DFT results

DFT-r2SCAN gives oxygen at an interstitial site in tetragonal TiAl<sub>3</sub> [#139] (a further low-energy site, O surrounded by 1 Ti and 4 Al, offset 1.83 Å from the closest undisplaced Ti position) a shortest O-Ti distance of 1.96 Å and a shortest O-Al distance of 2.01 Å.